Computed values

* Sc2HfZn5 (I4/mmm): r²SCAN average Bader charge of Sc 1.39 e, average Bader charge of Hf 1.25 e, average Bader charge of Zn -0.81 e
* Fe13Co2 (C2/m): r²SCAN average Bader charge of Fe 0.04 e, average Bader charge of Co -0.27 e
* La₂Rh₄GeSb₃ (P4̄m2): r²SCAN average Bader charge of La 1.59 e, average Bader charge of Rh -0.81 e, average Bader charge of Ge -0.02 e, average Bader charge of Sb 0.02 e
* Ni₄Cu₄Ga (I4/mmm): r²SCAN average Bader charge of Ni -0.07 e, average Bader charge of Cu -0.02 e, average Bader charge of Ga 0.36 e
* beta-LiPb (Pm3̄m): r²SCAN average Bader charge of Li 0.87 e, average Bader charge of Pb -0.87 e
* CsInAl2Cl8 (R-3): r2SCAN+rVV10 average Bader charge of Cs 0.89 e, average Bader charge of In 0.85 e, average Bader charge of Al 2.46 e, average Bader charge of Cl -0.83 e
* Y₂Ni₄IrGe₃ (P4̄m2): r²SCAN average Bader charge of Y 1.77 e, average Bader charge of Ni -0.40 e, average Bader charge of Ir -0.96 e, average Bader charge of Ge -0.33 e
* Zr₅As₃S (P6₃/mcm): r²SCAN average Bader charge of Zr 1.31 e, average Bader charge of As -1.71 e, average Bader charge of S -1.46 e
* La3SnN (P63/mmc): r2SCAN+rVV10 average Bader charge of La 1.25 e, average Bader charge of Sn -2.01 e, average Bader charge of N -1.75 e
* CaFe(NO)(CN)₅·4H₂O (P1̄): r2SCAN+rVV10 average Bader charge of Ca 1.68 e, average Bader charge of Fe 1.20 e, average Bader charge of C 0.87 e, average Bader charge of O -1.06 e, average Bader charge of N -1.15 e, average Bader charge of H 0.62 e
* InSn₂Se₄ (I4̄2d): r2SCAN+rVV10 average Bader charge of In 1.15 e, average Bader charge of Sn 1.04 e, average Bader charge of Se -0.80 e
* V₄FeRu (P4/mmm): r²SCAN average Bader charge of V 0.53 e, average Bader charge of Fe -0.86 e, average Bader charge of Ru -1.27 e
* Zr₃InCN (P3̄m1): r²SCAN average Bader charge of Zr 1.69 e, average Bader charge of In -0.97 e, average Bader charge of C -2.13 e, average Bader charge of N -1.98 e
* Nb₃Co₆Si₂ (Im3̄m): r²SCAN average Bader charge of Nb 1.02 e, average Bader charge of Co -0.46 e, average Bader charge of Si -0.16 e
* K₂PbSnS₄ (Pmn2₁): r2SCAN+rVV10 average Bader charge of K 0.82 e, average Bader charge of Pb 0.99 e, average Bader charge of Sn 1.61 e, average Bader charge of S -1.06 e
* SrCoAuP (P4/nmm): r²SCAN average Bader charge of Sr 1.40 e, average Bader charge of Co 0.11 e, average Bader charge of Au -0.54 e, average Bader charge of P -0.97 e